When RbCdYF6 (P312, trigonal) is calculated with HSE06+BSE, the binding energy of the lowest direct exciton is 2.106 eV, the energy of the lowest bright exciton is 5.144 eV and the refractive index at 589 nm with excitons is 1.492.
When LiZnAsO4 (I-4) (on the lattice of LiZnPO4) is calculated with HSE06+BSE, the binding energy of the lowest direct exciton is 0.848 eV, the energy of the lowest bright exciton is 4.833 eV and the refractive index at 589 nm with excitons is 1.770.
When NaCdPO4 (I-4, tetragonal) is calculated with G0W0+BSE, the binding energy of the lowest direct exciton is 1.351 eV, the energy of the lowest bright exciton is 5.453 eV and the refractive index at 589 nm with excitons is 1.581.
We ran HSE06+BSE on ScYO4 (Cm, monoclinic) and found that its binding energy of the lowest direct exciton is 1.319 eV, its energy of the lowest bright exciton is 4.136 eV and its refractive index at 589 nm with excitons is 2.143.
We ran HSE06+BSE on CsCdSbCl6 (P312, trigonal) and found that its binding energy of the lowest direct exciton is 1.121 eV, its energy of the lowest bright exciton is 3.283 eV and its refractive index at 589 nm with excitons is 2.054.
When CaAl2B2O7 (R32) is calculated with HSE06+BSE, the binding energy of the lowest direct exciton is 1.196 eV, the energy of the lowest bright exciton is 5.330 eV and the refractive index at 589 nm with excitons is 1.641.
When CaWO4 (I41/a) is calculated with HSE06+BSE, the binding energy of the lowest direct exciton is 1.734 eV, the energy of the lowest bright exciton is 4.432 eV and the refractive index at 589 nm with excitons is 1.985. In experiments on CaWO4 (I41/a), the refractive index is 1.9263 (tetragonal, at 589 nm, 302 K).
When BaSrSe2O8 (P-3m1, trigonal) is calculated with HSE06+BSE, the binding energy of the lowest direct exciton is 2.013 eV and the refractive index at 589 nm with excitons is 1.698.
We ran HSE06+BSE on LiNbO3-type MgTiO3 (-1% uniaxial strain along [11-20]) and found that its binding energy of the lowest direct exciton is 0.900 eV, its energy of the lowest bright exciton is 4.507 eV and its refractive index at 589 nm with excitons is 2.296. In the lab, unstrained MgTiO3 (geikielite (hexagonal), R-3) shows a refractive index of 2.19 (mean index).
When RbSrCO3F (P-6m2, hexagonal) (+2% biaxial strain in the (10-10) plane) is calculated with HSE06+BSE, the binding energy of the lowest direct exciton is 1.956 eV and the refractive index at 589 nm with excitons is 1.606.
When NO2 (P-1, triclinic) (at 8 GPa) is calculated with HSE06+BSE, the binding energy of the lowest direct exciton is 2.761 eV.
When SeO2 (Pmc21) (+3% uniaxial strain along [010]) is calculated with HSE06+BSE, the binding energy of the lowest direct exciton is 1.295 eV, the energy of the lowest bright exciton is 4.229 eV and the refractive index at 589 nm with excitons is 2.111. In experiments on unstrained SeO2 (P42/mbc), the refractive index is 1.76 (at 589 nm).
When Rb2SF4Cl2 (I4/m, tetragonal) is calculated with G0W0+BSE, the binding energy of the lowest direct exciton is 1.369 eV, the energy of the lowest bright exciton is 3.250 eV and the refractive index at 589 nm with excitons is 1.747.
We ran HSE06+BSE on w-BN (P63mc, hexagonal) (+1% biaxial strain in the (11-20) plane) and found that its binding energy of the lowest direct exciton is 0.525 eV, its energy of the lowest bright exciton is 9.340 eV and its refractive index at 589 nm with excitons is 2.200. In experiments on unstrained BN (cubic (zincblende), F-43m), the refractive index is 2.117 (at 589 nm, 300 K). In experiments on unstrained BN (hBN, P63/mmc), the exciton binding energy is 149 meV, or 0.149 eV (single crystal, optical absorption and cathodoluminescence).
We ran HSE06+BSE on Li2O (Fm-3m) (-0.5% uniaxial strain along [001]) and found that its binding energy of the lowest direct exciton is 0.969 eV, its energy of the lowest bright exciton is 6.128 eV and its refractive index at 589 nm with excitons is 1.828. Experiment gives unstrained Li2O (cubic, Fm-3m) a refractive index of 1.644 (at 589 nm, 298 K).
We ran HSE06+BSE on LiSbF6 (Fm-3m, cubic) and found that its binding energy of the lowest direct exciton is 3.495 eV, its energy of the lowest bright exciton is 5.070 eV and its refractive index at 589 nm with excitons is 1.443.